Simulation summary

| Formula | System | Functional | Remark | Maximum zone-center phonon frequency (no LO-TO splitting) [cm-1] |
|---|---|---|---|---|
| 1T-PdTe₂ | -1.5% uniaxial deformation along [0001] | AM05 | doubtful: the differences between the cells may be largely numerical noise or rounding; without LO-TO splitting | 177 |